{"formula": "Al2MnWO8", "sg": "Cmmm", "xc": "HSE06", "hole eff. mass (directional harmonic avg.) [mₑ]": 1.677, "largest local spin magnetic moment μ_spin [Bohr magnetons]": 2.726}